First-principles data

At the r2SCAN meta-GGA level, an In atom (bonded to 5 O; 3.93 Å from the defect) at interstitial H (charge +1; as a hydroxyl; nearest metals Ga at 2.3 Å, Zn at 2.4 Å, Zn at 2.6 Å, In at 2.8 Å and In at 2.8 Å) in InGaZnO4 in the amorphous state (remark: such values missed their lab check, which had only other elements; a learned potential made the glass; includes a lasting rearrangement of the glass) shows a QCC C_Q for In-115 of 323 MHz and an asymmetry parameter η of the electric field gradient tensor of 0.60.